First-principles data

α-quartz SiO2 (#154), interstitial C atom, charge -2, atom: C with 1 O at 1.45 Å and 2 Si at 1.75 Å, part of the defect / HSE06 ΔSCF on r2SCAN geometries (remark: such values missed their lab check) / C 1s core-level binding energy shift relative to substitutional C on the Si site in charge state 0: -11.72 eV